When Cu2PbSe2Te (#44) is calculated with DFT (r2SCAN), the density of states within about 0.2 eV of the Fermi level is 0.583 states/eV per atom. We ran MACE-MPA-0 (machine-learned potential) on Ag3Hg2F7 (#139) (external pressure of 16 GPa) and found that its volume is 14.0 Å³ per atom. When Sb4Se3 (#166) is calculated with rev-vdW-DF2, the volume is 28.2 Å³ per atom. We ran WC on PbGe2SSe2 (#44) and found that its onset of strong absorption (10 per μm) is 1.255 eV, its reflectance at 589 nm is 52.41 %, its refractive index at 589 nm is 4.925, its extinction coefficient at 589 nm is 2.508, its refractive index at 193 nm is 1.014 and its extinction coefficient at 193 nm is 2.152.